First-principles data

1. 180° domain wall on (010) in ferroelectric orthorhombic Pca2_1 Hf0.5Zr0.5O2 with Zr substituted for Hf at the wall, tetragonal pattern kept, polar layers in register, cation planes ordered alternately along c, -2% biaxial strain transverse to the polar axis, charge 0, defect at (0, 0, 0) (non-polar parent cell), 1 defect per 53 Å² of wall, path with O staying inside its cation tetrahedron: LDA on r2SCAN+rVV10 geometries (remark: not checked against measurements; may be far too low, as this method favours a form midway through the step) easier-direction activation barrier for a domain-wall step across the defect 0.202 eV, domain-wall step barrier through the defect, harder direction 0.255 eV
2. 180° domain wall on (100) in ferroelectric orthorhombic Pca2_1 HfO2 with W substituted for Hf at the wall, tetragonal mode preserved across the wall, polar layers in registry, charge state +2, defect at (0, 0, 0) in the nonpolar parent cell, one defect per 51 Å² of wall, wall motion with O remaining inside its cation tetrahedron: HSE06 on r2SCAN+rVV10 geometries (remark: not checked against measurements; the fixed cell favours places midway through a step; depends on the cell's width; uncorrected for its images' field, which can attract the wall) easier-direction activation barrier for a domain-wall step across the defect 0.521 eV, domain-wall step barrier through the defect, harder direction 0.528 eV, highest overall energy barrier for domain-wall motion past the defect in the easier direction 0.521 eV, overall barrier to wall passage through the defect, higher-barrier direction 0.528 eV
3. wurtzite AlN with Si on an Al site and C on an N site, paired, at the 180° domain wall on (11-20), inversion boundary with armchair geometry, translated as a flat plane, one defect of charge 0 per 107 Å² of boundary, on sites (0.333, 0.667, 0) and (0.333, 0.667, -0.5) of the nonpolar prototype cell: r2SCAN+rVV10 (remark: not checked against measurements) easier-direction activation barrier for a domain-wall step across the defect 1.360 eV, domain-wall step barrier through the defect, harder direction 2.085 eV, highest overall energy barrier for domain-wall motion past the defect in the easier direction 2.083 eV, overall barrier to wall passage through the defect, higher-barrier direction 2.840 eV, domain-wall motion barrier without the defect, for the same wall area 2.042 eV